With DFT (r2SCAN), we obtain for Co18Ni14IrCu11 (R3m) a density of 9.60 g/cm³ and a states at Fermi level of 0.64 per eV per atom.
Calculations on rhombohedral KScSeS (R3m) with r²SCAN+rVV10 yield a density of 3.36 g/cm³, an energy above competing phases of 6 meV/atom and a cohesive energy of 4.70 eV/atom.
With DFT (r2SCAN), we obtain for orthorhombic W6MoReSi16 (Pmma) a density of 9.51 g/cm³, an energy above competing phases of 16 meV/atom, a cohesive energy of 5.98 eV/atom and a states at Fermi level of 0.14 per eV per atom.
With r²SCAN+rVV10, we obtain for tetragonal GeS (I4/m) a density of 3.81 g/cm³, an energy above competing phases of 78 meV/atom and a cohesive energy of 3.79 eV/atom. In the lab, GeS (Pnma) shows a cohesive energy of 715 kJ/mol, or 3.71 eV per atom (heats of formation). In the lab, GeS (amorphous) shows a density of 3.31 g/cm³ (freshly precipitated powder).
With r²SCAN+rVV10, we obtain for MgNiGa2 (Cmcm) a density of 6.13 g/cm³, an energy above competing phases of -2 meV/atom, a cohesive energy of 3.53 eV/atom and a states at Fermi level of 0.34 per eV per atom.
With r²SCAN+rVV10, we obtain for Ca3HgMo4O16 (P-4) a density of 5.21 g/cm³, an energy above competing phases of 7 meV/atom and a cohesive energy of 5.68 eV/atom.
Calculations on rhombohedral SrLaO(OH)Se (R-3m) with optB86b-vdW yield a density of 4.99 g/cm³ and an energy above competing phases of 41 meV/atom.
Calculations on GdZr6TaO16 (P1) with DFT (r2SCAN) yield a density of 6.69 g/cm³, an energy above competing phases of 41 meV/atom and a cohesive energy of 7.46 eV/atom.
Calculations on perovskite NaWO3 with DFT (r2SCAN) yield a density of 7.27 g/cm³, an energy above competing phases of 4 meV/atom, a cohesive energy of 5.80 eV/atom and a states at Fermi level of 0.19 per eV per atom.
Calculations on trigonal MnFe2Co3 (P-3m1) with DFT (r2SCAN) yield a density of 8.27 g/cm³, an energy above competing phases of 0 meV/atom, a cohesive energy of 4.68 eV/atom and a states at Fermi level of 0.15 per eV per atom.
With DFT (r2SCAN), we obtain for trigonal PdCu3In2 (P-3m1) a density of 9.61 g/cm³, an energy above competing phases of 100 meV/atom, a cohesive energy of 3.57 eV/atom and a states at Fermi level of 0.24 per eV per atom.
Calculations on monoclinic NaV6S8 (P2) with DFT (r2SCAN) yield a density of 3.69 g/cm³, a cohesive energy of 4.79 eV/atom and a states at Fermi level of 0.169 per eV per atom.
Calculations on monoclinic Y6Ge4SiTe (P21/m) with DFT (r2SCAN) yield a density of 5.59 g/cm³, an energy above competing phases of 30 meV/atom, a cohesive energy of 5.01 eV/atom and a states at Fermi level of 0.33 per eV per atom.
With DFT (r2SCAN), we obtain for trigonal Sc2HfN3 (P-3m1) a density of 7.51 g/cm³, an energy above competing phases of 13 meV/atom, a cohesive energy of 6.95 eV/atom and a states at Fermi level of 0.17 per eV per atom.
With DFT (r2SCAN), we obtain for monoclinic CsLi2TaSi4O12 (C2) a density of 4.15 g/cm³, an energy above competing phases of 2 meV/atom and a cohesive energy of 6.15 eV/atom.
Calculations on orthorhombic RaAc11Sb4Te8 (Pmmm) with r²SCAN+rVV10 yield a density of 7.63 g/cm³, an energy above competing phases of 17 meV/atom, a cohesive energy of 4.85 eV/atom and a states at Fermi level of 0.43 per eV per atom.